Q: What does hybrid DFT (HSE06) give for Tl2PbSe2O8 (space group R-3m, No. 166) (remark: doubtful: two programs disagree under PBEsol)?
A: The directionally averaged hole effective mass (harmonic mean) is 2.189 m0.

Task: estimate the DFT (r2SCAN) result for Ti2Al2O7 (space group Fd-3m, No. 227).
Answer: directionally averaged hole effective mass (harmonic mean) 0.998 m0

Q: What does DFT (r2SCAN) give for CsRbK2Cl4 (space group P2/m) (remark: doubtful)?
A: The directionally averaged hole effective mass (harmonic mean) is 1.916 m0.

Task: estimate the r2SCAN+D3(BJ) result for CuC2N3 (space group Cmcm, No. 63) (+2% uniaxial strain along [001]) (remark: doubtful).
Answer: directionally averaged hole effective mass (harmonic mean) 1.107 m0

Q: What does DFT (LDA) give for ordered Mg0.25Cd0.5Hg0.25S (space group I-42m, No. 121)?
A: The directionally averaged hole effective mass (harmonic mean) is 0.311 m0.

Task: estimate the rVV10 result for C12H8AgN5Te3 (space group C2, No. 5) (remark: doubtful: the cell isn't fully relaxed).
Answer: directionally averaged hole effective mass (harmonic mean) 0.717 m0

Task: estimate the DFT (r2SCAN) result for ordered Ta1.5Nb0.5O5 (space group Cm, No. 8) (+1.6% biaxial strain in the (001) plane) (remark: doubtful).
Answer: directionally averaged hole effective mass (harmonic mean) 2.206 m0

Q: What does mTASK give for ZnCa2SO6 (space group R-3, No. 148)?
A: The directionally averaged hole effective mass (harmonic mean) is 1.871 m0.

Task: estimate the r2SCAN+D4 result for C8H9IN2O3 (space group P-1, No. 2).
Answer: directionally averaged hole effective mass (harmonic mean) 4.082 m0

Task: estimate the DFT-PBEsol result for ordered Ba0.75Ca0.25O (space group Cmmm, No. 65).
Answer: directionally averaged hole effective mass (harmonic mean) 0.900 m0

Task: estimate the rev-vdW-DF2 result for ZrS2 (space group P63mc, No. 186) (-0.5% biaxial strain in the (0001) plane).
Answer: directionally averaged hole effective mass (harmonic mean) 0.748 m0, strain energy Es 0.646 meV/atom and mean in-plane stress σ∥ (positive = tensile) -0.789 GPa

Task: estimate the rVV10 result for C34H16 (space group P21/c, No. 14) (-0.75% biaxial strain in the (001) plane).
Answer: directionally averaged hole effective mass (harmonic mean) 2.440 m0, strain energy Es 0.058 meV/atom and mean in-plane stress σ∥ (positive = tensile) -0.140 GPa

Task: estimate the GLLB-SC result for SnZrO3 (space group Amm2) (-0.5% biaxial strain in the (010) plane).
Answer: directionally averaged hole effective mass (harmonic mean) 0.600 m0

Task: estimate the DFT (r2SCAN) result for Li3TeS3F (space group R3m).
Answer: directionally averaged hole effective mass (harmonic mean) 1.092 m0

Q: What does EV93 give for In4Sr3O9 (space group R32, No. 155) (remark: doubtful)?
A: The directionally averaged hole effective mass (harmonic mean) is 2.117 m0.

Q: What does DFT-PBEsol give for GaMnInCl6 (space group P312, No. 149)?
A: The directionally averaged hole effective mass (harmonic mean) is 0.941 m0, the maximum spin magnetic moment on a single atom is 4.382 μ_B, the E_MCA (positive: easy axis, negative: easy plane) is 0.006 meV/atom, the MAE density (easy axis if positive) is 0.034 MJ/m³ and the M_orb for the most magnetic atomic species is 0.004 μ_B.

Q: What does r2SCAN+D3(BJ) give for C26H16Se2 (space group P2/c) (remark: doubtful)?
A: The directionally averaged hole effective mass (harmonic mean) is 4.471 m0.

Task: estimate the r2SCAN+D3(BJ) result for AuAgK2Se2 (space group C2/m, No. 12).
Answer: directionally averaged hole effective mass (harmonic mean) 0.799 m0

Task: estimate the DFT (LDA) result for a two-dimensional structure of ordered SnSe0.75Te0.25 (+2.25% biaxial strain in its plane).
Answer: directionally averaged hole effective mass (harmonic mean) 0.277 m0

Task: estimate the TASK result for YLiCs2I6 (space group Fm-3m, No. 225) (+2% uniaxial strain along [110], other dimensions held) (remark: doubtful).
Answer: directionally averaged hole effective mass (harmonic mean) 1.085 m0

Task: estimate the DFT (LDA) result for C2H5N11O2 (space group P-1, No. 2) (at 4.5 GPa) (remark: doubtful).
Answer: directionally averaged hole effective mass (harmonic mean) 8.327 m0

Q: What does PBEsol+D3(BJ) give for C6HCl2N3O6 (space group C2, No. 5) (at 1.5 GPa) (remark: doubtful)?
A: The directionally averaged hole effective mass (harmonic mean) is 4.787 m0.

Q: What does DFT (LDA) give for ordered InSe0.5S0.5 (space group P-3m1, No. 164)?
A: The directionally averaged hole effective mass (harmonic mean) is 0.156 m0, the shear modulus (VRH average) is 16.19 GPa, the aggregate Young's modulus Y (VRH) is 41.53 GPa, the single-crystal elastic constant C11 is 76.33 GPa and the single-crystal elastic constant C12 is 25.79 GPa.

Q: What does rVV10 give for C10H10Br4N2Pt (space group C2/m, No. 12) (+3% shear strain between [001] and [010]) (remark: doubtful)?
A: The directionally averaged hole effective mass (harmonic mean) is 2.744 m0.

Q: What does DFT-PBEsol give for filled beta-cristobalite-type TaCsN2 (remark: doubtful)?
A: The directionally averaged hole effective mass (harmonic mean) is 0.481 m0.

Task: estimate the mTASK result for CrCsTeO6 (space group P312, No. 149) (at 5 GPa) (remark: doubtful).
Answer: directionally averaged hole effective mass (harmonic mean) 3.339 m0

Q: What does DFT (r2SCAN) give for PbMgP2 (space group I-42d, No. 122)?
A: The directionally averaged hole effective mass (harmonic mean) is 0.214 m0 and the optical transition energy (median) is 3.175 eV.

Q: What does r2SCAN+rVV10 give for Sb3AsN12 (space group R3m, No. 160)?
A: The directionally averaged hole effective mass (harmonic mean) is 2.665 m0.

Q: What does DFT (LDA) give for PbHgS2 (space group P3m1) (at 2 GPa)?
A: The directionally averaged hole effective mass (harmonic mean) is 0.522 m0.

Q: What does rev-vdW-DF2 give for Sn2TiS4Se2 (space group P-3m1, No. 164) (remark: doubtful: the gap is so narrow that the bands may be inverted)?
A: The directionally averaged hole effective mass (harmonic mean) is 0.401 m0.

Q: What does DFT (LDA) give for YHI2 (space group P63/mmc, No. 194)?
A: The directionally averaged hole effective mass (harmonic mean) is 1.588 m0.

Q: What does AK13 give for Pb2CaO5 (space group C2/c, No. 15) (remark: doubtful)?
A: The directionally averaged hole effective mass (harmonic mean) is 1.856 m0.